First-principles data

formula  system  functional  remark  result
CCH2CHCC* on Ir(100)  -  r2SCAN+rVV10//rev-vdW-DF2  the same calculation in rev-vdW-DF2 missed its lab check  formation energy (against CH4(g) and H2(g)) 4.80 eV
interstitial fluorine in amorphous indium gallium zinc oxide (In:Ga:Zn = 3:1:1)  at a site where it rests at charge -1 as a fluoride ion, with F bonded to In at 2.11 Å, In at 2.24 Å, Fermi level at the conduction band minimum, against ½F2  DD-PBE0  a learned potential made the glass; not checked against measurements; one site in one model  formation energy (charge -1) -3.29 eV
Si/Ti-terminated Ti5Si3(0001) with adsorbed HCO  -  optB88-vdW//rev-vdW-DF2  the same calculation in rev-vdW-DF2 missed its lab check; the program warned about an electronic state  formation energy (against CH4(g), H2O(g) and H2(g)) -0.68 eV
single Si vacancy in the near-interface region of Si2N2O on (001)-oriented Si  7.8 Å into the Si from interface 1, at a site bonded to 4 Si, Fermi level at the VBM of Si, against Si  HISS  one site in one model; a nearby site is lower; a lower state of another sort isn't counted; not checked against measurements  formation energy (charge +2) 4.14 eV; formation energy (charge +1) 4.15 eV; formation energy (charge 0) 4.52 eV; formation energy (charge -1) 5.44 eV; formation energy (charge -2) 6.79 eV
oxygen vacancy near the a-Al2O3/a-SiO2 interface  4.7 Å into the amorphous SiO2 from interface 1, at a site bonded to 2 Si, Fermi level at the VBM of amorphous Al2O3, against O2 molecules  HISS  one site in one model; the carrier is trapped on other atoms nearby; its rebonding leaves an atom further out short of a bond; not checked against measurements  formation energy (charge +1) 3.88 eV
interstitial carbon near the interface of nitridated SiO2 on 4H-polytype SiC(11-20)  0.9 Å into the amorphous SiO2 from interface 2, bonded to 1 N at charge +2, bonded to 1 H + 1 O + 2 Si at charge -2, Fermi level at the VBM of 4H-SiC, against graphite  DFT-HSE06  one site in one model; the defect moves or rebonds away from this site; not checked against measurements  formation energy (charge -1) 7.39 eV
an O vacancy in amorphous In-Sn oxide (In:Sn = 5:1)  mean over 10 sites with 4 In around the O site, Fermi level at the conduction band minimum, against ½O2  DFT-HSE06  a learned potential made the glass; not checked against measurements  formation energy (charge +2) 1.56 eV
adsorbed RhF on Rh(111) with preadsorbed Zn at 11.9 atoms/nm²  1.01 nm² cell  r2SCAN+rVV10//rev-vdW-DF2  the same calculation in rev-vdW-DF2 missed its lab check on clean surfaces; the slab's lower magnetic state isn't used  formation energy (against Rh(s), HF(g) and H2(g)) -0.70 eV; change in adsorption energy from the clean surface (positive if weaker) -1.72 eV
CH2C(CH2)N adsorbed on Hf/N-terminated HfN(100)  -  r2SCAN+rVV10//rev-vdW-DF2  the same calculation in rev-vdW-DF2 missed its lab check  formation energy (against CH4(g), NH3(g) and H2(g)) 2.01 eV
interstitial H atom close to the interface between Al2O3 and 4H-SiC(0001)  3.8 Å into the amorphous Al2O3 from interface 2, the C face, (000-1), of 4H-SiC against Al2O3, bonded to 2 O at charge +1, bonded to 1 O at charge -1, Fermi level at the VBM of 4H-SiC, against H2 molecules  DFT-r2SCAN  one site in one model; involves a charge that breaks a bond of the interface's own; the H stays a proton, with its electrons on the stack's own atoms; not checked against measurements  formation energy (charge -1) 0.00 eV
interstitial Si near the interface of SiO2 on Si(001) (model 3)  1.0 Å into the amorphous SiO2 from interface 1, bonded to 3 O at charge +2, bonded to 1 H + 3 Si at charge 0, Fermi level at the VBM of Si, against Si  DFT-HSE06  one site in one model; includes a wider rearrangement of the stack; the defect moves or rebonds away from this site; not checked against measurements  formation energy (charge 0) 1.12 eV
As_Ga near the Al2O3/cation-terminated In0.5Ga0.5As(001) interface  3.1 Å into the In0.5Ga0.5As from interface 1, the upper cation-terminated (001) face of In0.5Ga0.5As against Al2O3, at a site bonded to 4 As, Fermi level at the VBM of In0.5Ga0.5As, against grey As and α-Ga  DFT-r2SCAN  one site in one model; not checked against measurements  formation energy (charge +2) 1.86 eV; formation energy (charge +1) 1.84 eV
CH3O on Ru(10-15) with 1.2 dmpd nm⁻² preadsorbed  1.69 nm² cell, dmpd: 2,4-dimethylpentadienyl  rev-vdW-DF2  this method missed its lab check on clean surfaces  formation energy (against CH4(g), H2O(g) and H2(g)) 0.10 eV
tungsten on the silicon site near the Si4O5N2/silicon(001) interface  1.4 Å into the amorphous Si4O5N2 from interface 2, at a site bonded to 1 N + 3 O, Fermi level at the VBM of Si, against bcc W and Si  HISS  one site in one model; includes a wider rearrangement of the stack; its rebonding leaves an atom further out short of a bond; a hybrid's energy for a metal is a doubtful reference; not checked against measurements  formation energy (charge -1) 6.57 eV; formation energy (charge -2) 8.28 eV
interstitial N near the interface of SiO2 on Si3N4  5.9 Å into the amorphous Si3N4 from interface 1, bonded to 3 Si at charge +1, bonded to 3 Si at charge -1, Fermi level at the VBM of amorphous Si3N4, against N2 molecules  HISS  one site in one model; not checked against measurements  formation energy (charge 0) 1.58 eV; formation energy (charge -1) 3.54 eV
Si vacancy near the SiO2/Si0.5Ge0.5(001) interface (Si0.5Ge0.5 strained to Si)  2.2 Å into the Si0.5Ge0.5 from interface 1, at a site bonded to 2 Ge + 2 Si, Fermi level at the VBM of Si0.5Ge0.5, against Si  HISS  one site in one model; not checked against measurements  formation energy (charge -1) 2.78 eV; formation energy (charge -2) 3.73 eV
interstitial gallium near the interface between amorphous Al2O3 and the underlying amorphous InGa3Zn2O8  6.8 Å into the amorphous InGa3Zn2O8 from interface 1, bonded to 4 O at charge +3, bonded to 1 In + 3 O at charge +1, Fermi level at the VBM of amorphous InGa3Zn2O8, against α-Ga  HISS  one site in one model; not converged with the cell's size; a hybrid's energy for a metal is a doubtful reference; not checked against measurements  formation energy (charge +3) -10.67 eV; formation energy (charge +1) -3.55 eV
adsorbed CH2CH on the Al-terminated ZrAl3(110) slab in the D0₂₃ structure  -  optB88-vdW//rev-vdW-DF2  the same calculation in rev-vdW-DF2 missed its lab check  formation energy (against CH4(g) and H2(g)) 1.83 eV
Pt(cyclo-C(CH2)CHCHCHCH)(CH3)3 adsorbed on the Pt(111) surface  -  RPBE//rev-vdW-DF2  the same calculation in rev-vdW-DF2 missed its lab check; an adsorbate's ring lies on the surface, and has nearly left its metal  formation energy (against Pt(s), CH4(g) and H2(g)) 11.06 eV
H adatom on Al/Ir-terminated IrAl(110) pre-dosed with Al(CH3) at 5.9 nm⁻²  1.02 nm² cell  r2SCAN+rVV10//rev-vdW-DF2  the same calculation in rev-vdW-DF2 missed its lab check on clean surfaces  formation energy (against H2(g)) -0.33 eV; change in adsorption energy from the clean surface (positive if weaker) 0.40 eV
Ge vacancy near the SiO2/Si0.75Ge0.25(110) interface (Si0.75Ge0.25 strained to Si)  4.6 Å into the Si0.75Ge0.25 from interface 2, at a site bonded to 4 Si, Fermi level at the VBM of Si0.75Ge0.25, against Ge  DFT-r2SCAN  one site in one model; not checked against measurements  formation energy (charge -2) 3.86 eV
oxygen vacancy near the Al2SiO5/GaN(0001) interface  2.6 Å into the amorphous Al2SiO5 from interface 1, the Ga face, (0001), of GaN against Al2SiO5, at a site bonded to 2 Si, Fermi level at the VBM of GaN, against O2 molecules  DFT-HSE06  one site in one model; includes a wider rearrangement of the stack; not converged with the cell's size; a lower structure may be missing; not checked against measurements  formation energy (charge +2) 0.72 eV
oxygen interstitial in a-InGaZnO4  at a site where it rests at charge 0 as a peroxide ion, with O bonded to Ga at 1.98 Å, Zn at 2.23 Å, In at 2.25 Å, and O bonded to Ga at 1.97 Å, Zn at 2.43 Å, Fermi level at the conduction band minimum, against ½O2  DFT-HSE06  a learned potential made the glass; not checked against measurements, and a related check on crystals missed; a single hole may be bound too weakly; one site in one model  formation energy (charge -1) -0.06 eV
Al/Ru-terminated RuAl(110) with adsorbed CHC(C)O  -  optB88-vdW//rev-vdW-DF2  the same calculation in rev-vdW-DF2 missed its lab check  formation energy (against CH4(g), H2O(g) and H2(g)) 4.32 eV
interstitial O near the interface of amorphous HfO2 on amorphous In2O3  2.3 Å into the amorphous In2O3 from interface 2, bonded to 1 In + 1 O at charge +2, bonded to 3 In at charge -2, Fermi level at the VBM of amorphous In2O3, against O2 molecules  DFT-HSE06  one site in one model; not checked against measurements  formation energy (charge 0) 1.17 eV
interstitial oxygen near the interface between amorphous ZrO2 and the underlying amorphous SiO2  0.8 Å into the amorphous ZrO2 from interface 1, bonded to 2 O at charge +2, bonded to 3 Zr at charge -2, Fermi level at the VBM of amorphous ZrO2, against O2 molecules  HISS  one site in one model; the defect moves or rebonds away from this site; not checked against measurements  formation energy (charge 0) 1.06 eV
substitutional Cl on the O site in amorphous Ga-Zn-O (Ga:Zn = 1:5)  at an O site originally bonded to Zn at 1.82 Å, Zn at 2.05 Å, Zn at 2.12 Å, Zn at 2.18 Å, Fermi level at the conduction band minimum, against ½Cl2 and ½O2  DD-PBE0  a learned potential made the glass; not checked against measurements; one site in one model; includes a lasting rearrangement of the glass  formation energy (charge +1) 0.81 eV
O_i close to the Ge(001)–HfO2 boundary  5.9 Å into the amorphous HfO2 from interface 1, the upper (001) face of Ge against HfO2, bonded to 3 Hf + 1 O at charge 0, bonded to 3 Hf at charge -2, Fermi level at the VBM of Ge, against O2 molecules  HISS  one site in one model; not checked against measurements  formation energy (charge 0) 0.78 eV; formation energy (charge -1) 1.84 eV
CHOH on (110)-oriented tetragonal MoSi2 with a mixed Mo/Si terminating layer  -  RPBE//rev-vdW-DF2  the same calculation in rev-vdW-DF2 missed its lab check  formation energy (against CH4(g), H2O(g) and H2(g)) 2.20 eV
H_i near the h-BN/1L-WSe2 interface  3.3 Å into the h-BN from interface 2, bonded to 1 N at charge +1, bonded to 2 B at charge -1, Fermi level at the VBM of monolayer WSe2, against H2 molecules  HSE06+D3(BJ)  one site in one model; includes a wider rearrangement of the stack; not converged with the cell's size; not checked against measurements  formation energy (charge +1) 0.44 eV; formation energy (charge 0) 2.63 eV; formation energy (charge -1) 3.27 eV
In_As near the HfO2/In-terminated InAs(001) interface  5.0 Å into the InAs from interface 2, the lower cation-terminated (001) face of InAs against HfO2, at a site bonded to 4 In, Fermi level at the VBM of InAs, against tetragonal In and grey As  DFT-r2SCAN  one site in one model; not checked against measurements  formation energy (charge +2) 2.59 eV; formation energy (charge +1) 2.32 eV; formation energy (charge 0) 2.33 eV; formation energy (charge -1) 2.62 eV; formation energy (charge -2) 3.23 eV
near-interface oxygen vacancy in the Al2O3/In-terminated InAs(001) stack  4.5 Å into the amorphous Al2O3 from interface 2, the lower cation-terminated (001) face of InAs against Al2O3, at a site bonded to 3 Al, Fermi level at the VBM of InAs, against O2 molecules  DFT-HSE06  one site in one model; includes a wider rearrangement of the stack; a nearby site is lower; a lower state of another sort isn't counted; a lower structure may be missing; not checked against measurements  formation energy (charge +2) 2.72 eV